Calculated properties

We ran RPBE on zinc tin trioxide (ZnSnO3) in R32 and found that its hole effective mass (harmonic mean over directions) is 1.722 m_0.